Task: estimate the PBE result for NaGaH4 in Cmcm.
Answer: formation energy from the elements -0.1 eV/atom